Computed values

N-doped SiGe (F-43m, 2.2×10²⁰ cm⁻³, 0.926% of Ge sites substituted), ordered alloy, neutral dopants in a periodic supercell, undoped r2SCAN lattice parameters, 3m site symmetry, without SOC; r²SCAN (remark: not checked against measurements); computed mean energy of the minority-spin impurity band in the gap (above the valence band edge) 0.70 eV; computed bottom of the minority-spin impurity band in the gap (above the valence band edge) 0.55 eV; computed top of the minority-spin impurity band in the gap (above the valence band edge) 0.74 eV; filling of the minority-spin impurity band in the gap 0.0 %; share on N of the minority-spin impurity band in the gap 9 %; share on N's neighbors of the minority-spin impurity band in the gap 29 %
ZnTe (F-43m) at 6.25% Ga occupancy of the Zn site (1.1×10²¹ Ga atoms per cm³), periodic impurity array (q = 0), undoped r2SCAN+rVV10 latt. params., w/o SOC; TASK on r²SCAN geometries (remark: not checked against measurements); computed mean energy of the minority-spin impurity band in the gap (above the valence band edge) 2.47 eV; computed bottom of the minority-spin impurity band in the gap (above the valence band edge) 2.12 eV; computed top of the minority-spin impurity band in the gap (above the valence band edge) 2.56 eV; filling of the minority-spin impurity band in the gap 0.0 %; share on Ga of the minority-spin impurity band in the gap 34 %; share on Ga's neighbors of the minority-spin impurity band in the gap 46 %
magnesium-doped silicon (Fd-3m) with a substitutional dopant concentration of 7.7×10²⁰ cm⁻³ (1.56 at.%), periodically repeated neutral dopants, lattice constants fixed at the undoped r2SCAN values, no SOC; TASK on r²SCAN geometries (remark: not checked against measurements; its carriers are neither clearly free nor bound; the valence band edge is ill-defined); computed mean energy of the minority-spin impurity band in the gap (above the valence band edge) 0.29 eV; computed bottom of the minority-spin impurity band in the gap (above the valence band edge) 0.16 eV; computed top of the minority-spin impurity band in the gap (above the valence band edge) 0.50 eV; filling of the minority-spin impurity band in the gap 9 %; share on Mg of the minority-spin impurity band in the gap 5 %; share on Mg's neighbors of the minority-spin impurity band in the gap 36 %
β-Ga2O3:Re (C2/m) with [Re] = 1.6×10²¹ cm⁻³ (4.17% of the Ga sites), dopants: neutral and periodic, site neighbors: 6 O, lattice: undoped r2SCAN, site symmetry: m, SOC: off; HSE06 on r²SCAN geometries (remark: not checked against measurements); computed mean energy of the minority-spin impurity band in the gap (above the valence band edge) 4.04 eV; computed bottom of the minority-spin impurity band in the gap (above the valence band edge) 3.97 eV; computed top of the minority-spin impurity band in the gap (above the valence band edge) 4.08 eV; filling of the minority-spin impurity band in the gap 100 %; share on Re of the minority-spin impurity band in the gap 83 %; share on Re's neighbors of the minority-spin impurity band in the gap 7 %
γ-InSe (R3m) with N on 2% of the Se sites (3.4×10²⁰ cm⁻³), bulk layered crystal, periodic array of neutral dopants, site beside 3 In (in its layer's lower half, along z), at the undoped r2SCAN+rVV10 lattice, site symmetry 3m, no spin-orbit coupling; LAK on r²SCAN+rVV10 geometries (remark: not checked against measurements; another form is close in energy, and other methods may prefer it; its carriers are neither clearly free nor bound; the valence band edge is ill-defined); computed mean energy of the minority-spin impurity band in the gap (above the valence band edge) 0.17 eV; computed bottom of the minority-spin impurity band in the gap (above the valence band edge) 0.11 eV; computed top of the minority-spin impurity band in the gap (above the valence band edge) 0.24 eV; filling of the minority-spin impurity band in the gap 1 %; share on N of the minority-spin impurity band in the gap 37 %; share on N's neighbors of the minority-spin impurity band in the gap 9 %
carbon-doped InAlP2 (P-4m2) with [C_In] = 1.4×10²¹ cm⁻³ (12.5% of that sublattice), ordered alloy, neutral dopants (periodic supercell), pristine r2SCAN lattice, site symmetry Cs, spin-orbit coupling excluded; HSE06 on r²SCAN geometries (remark: not checked against measurements; another form is close in energy, and other methods may prefer it); computed mean energy of the minority-spin impurity band in the gap (above the valence band edge) 1.71 eV; computed bottom of the minority-spin impurity band in the gap (above the valence band edge) 1.38 eV; computed top of the minority-spin impurity band in the gap (above the valence band edge) 1.80 eV; filling of the minority-spin impurity band in the gap 0.0 %; share on C of the minority-spin impurity band in the gap 33 %; share on C's neighbors of the minority-spin impurity band in the gap 20 %
InAlP2(P-4m2):Si_P 3.12%, 6.8×10²⁰ cm⁻³, ordered alloy supercell, periodic charge-neutral doping, pristine r2SCAN lattice constants, SOC not included; TASK on r²SCAN geometries (remark: not checked against measurements; its carriers are neither clearly free nor bound; the valence band edge is ill-defined); computed mean energy of the minority-spin impurity band in the gap (above the valence band edge) 0.36 eV; computed bottom of the minority-spin impurity band in the gap (above the valence band edge) 0.23 eV; computed top of the minority-spin impurity band in the gap (above the valence band edge) 0.53 eV; filling of the minority-spin impurity band in the gap 1 %; share on Si of the minority-spin impurity band in the gap 19 %; share on Si's neighbors of the minority-spin impurity band in the gap 26 %